formula, space group, functional, optical dielectric constant entering the Fröhlich polaron model
2H-MoS2, P63/mmc, perturbation theory for the dielectric response (r²SCAN), 11.64